Crystal & Method & Work of separation per unit area [J/m²] & Minimum atom–atom distance between film and substrate [angstrom] & Work function of Ti₂AlC minus that of CoGe [eV] \\
\hline
film of Ti₂AlC (0001) on CoGe (001) & r2SCAN+rVV10 & 4.36 & 2.16 & 0.869 \\